Compound	Case	Theory	Remark	Shortest distance from the molecule's Mo to the surface's N [Å]	Shortest distance from the molecule's F to the surface's H [Å]	Elongation of the molecule's most stretched Mo-F bond on adsorption [%]	Net Bader charge of the adsorbed molecule [e]
AlN(0001) with three NH$_{2}$ and one NH$_{3}$ per four surface Al atoms	MoOF4 adsorbed, 1.00 nm² supercell	r²SCAN+rVV10	includes a surface proton's move; the polar slab has an unscreened field	2.00	1.53	12	-0.60